Computed values

formula, symmetry, method, result
Pd1 Ti4 Zn5, P4/mmm, r2SCAN, unscreened Drude plasma frequency ħω_p 2.27 eV; smallest principal value of unscreened ħω_p 1.20 eV; energy of the lowest plasmon mode 14.37 eV; localised surface plasmon Q factor (−ε_1/ε_2) for 633 nm light 0.11; total solar absorptance of an opaque surface 43 %; visible light transmission (VLT) through a 10 nm film 25 %
Ag1 Mg3 Sr2, R-3m, r2SCAN, color coordinate L* 91; CIELAB a* -4; colour coordinate b* 9; C* 10
SrNiAs2, Cmcm, r2SCAN, Im ε_inter at ħω = 3 eV 8.3; Im ε_inter at ħω = 5 eV 7.6
ScGa, Cmcm, r2SCAN, Sc local moment 0.10 μB